First-principles data

formula  symmetry  method  result  measured
Ba4Ge2Bi5  #10  r²SCAN+rVV10  states at Fermi level with spin-orbit coupling 0.37 per eV per atom  -
Sc4IrAu2  #166  r2SCAN  states at Fermi level with spin-orbit coupling 0.74 per eV per atom  -
Ti8AlSb2  #12  r2SCAN  states at Fermi level with spin-orbit coupling 0.53 per eV per atom  -
Mg2Ir2Si  P4/mbm  r2SCAN  states at Fermi level with spin-orbit coupling 0.47 per eV per atom; cohesive energy with spin-orbit coupling 4.74 eV/atom  -
Y5Al2Te  I4/mcm  r2SCAN  states at Fermi level with spin-orbit coupling 0.86 per eV per atom  -
Ba2CuAu4Ge3  P-4m2  r2SCAN  states at Fermi level with spin-orbit coupling 0.40 per eV per atom  -
Hf4Ti2In3  #12  r2SCAN  states at Fermi level with spin-orbit coupling 0.76 per eV per atom  -
Sc2NiIrIn4  #38  r2SCAN  states at Fermi level with spin-orbit coupling 0.52 per eV per atom  -
IrCu3Zn4  #51  r2SCAN  states at Fermi level with spin-orbit coupling 0.33 per eV per atom; cohesive energy with spin-orbit coupling 3.14 eV/atom  -
UOs3B2  #191  r2SCAN  states at Fermi level with spin-orbit coupling 0.45 per eV per atom  -
U4PdGa12  #229  r2SCAN  states at Fermi level with spin-orbit coupling 0.37 per eV per atom  -
Sr2Zn2Bi3  C2/m  r²SCAN+rVV10  states at Fermi level with spin-orbit coupling 0.05 per eV per atom  -
Na4CrNp3N8  #12  r2SCAN  states at Fermi level with spin-orbit coupling 0.07 per eV per atom  -
MnRhSb6  #12  r²SCAN+rVV10  states at Fermi level with spin-orbit coupling 0.32 per eV per atom  -
Pt3Ga2Sb  Cmcm  r2SCAN  states at Fermi level with spin-orbit coupling 0.40 per eV per atom  -
Zr2CoAu  Amm2  r2SCAN  states at Fermi level with spin-orbit coupling 0.41 per eV per atom  -
PtCu2Zn8  #44  r2SCAN  states at Fermi level with spin-orbit coupling 0.25 per eV per atom; cohesive energy with spin-orbit coupling 2.40 eV/atom  -
La4SbPTe2  #10  r²SCAN+rVV10  states at Fermi level with spin-orbit coupling 0.47 per eV per atom  -
Hf3TiPt2N  Immm  r2SCAN  states at Fermi level with spin-orbit coupling 0.40 per eV per atom; cohesive energy with spin-orbit coupling 6.64 eV/atom  -
SrLaPt  P4/mmm  r2SCAN  states at Fermi level with spin-orbit coupling 0.67 per eV per atom  -
La7Rh2Te2  #8  r2SCAN  states at Fermi level with spin-orbit coupling 0.67 per eV per atom  -
Ni2VTe2Se  #11  r²SCAN+rVV10  states at Fermi level with spin-orbit coupling 0.41 per eV per atom  -
RhIr3Ge4  Pm  r2SCAN  states at Fermi level with spin-orbit coupling 0.50 per eV per atom  -
Tl7Sb2  #229  r²SCAN+rVV10  states at Fermi level with spin-orbit coupling 0.38 per eV per atom  -
BaSrAuGe2Si  Fmmm  r2SCAN  states at Fermi level with spin-orbit coupling 0.15 per eV per atom  -
Cs2HoNp3O12  #166  r2SCAN  states at Fermi level with spin-orbit coupling 0.69 per eV per atom  -
La2Rh4PtB4  #69  r2SCAN  states at Fermi level with spin-orbit coupling 0.41 per eV per atom; cohesive energy with spin-orbit coupling 6.07 eV/atom  -
Th2RuBr2  #166  r²SCAN+rVV10  states at Fermi level with spin-orbit coupling 0.21 per eV per atom  -
tantalum(IV) sulfide  #12  r²SCAN+rVV10  states at Fermi level with spin-orbit coupling 0.39 per eV per atom; cohesive energy with spin-orbit coupling 5.85 eV/atom  TaS2 (phase not stated): cohesive energy 5.87 eV per atom
La6Co2Pt  #162  r²SCAN+rVV10  states at Fermi level with spin-orbit coupling 0.92 per eV per atom; cohesive energy with spin-orbit coupling 4.66 eV/atom  -
SrAu2Al3  C2/m  r2SCAN  states at Fermi level with spin-orbit coupling 0.44 per eV per atom  -
SrMgAu2Ga2  #164  r2SCAN  states at Fermi level with spin-orbit coupling 0.32 per eV per atom  -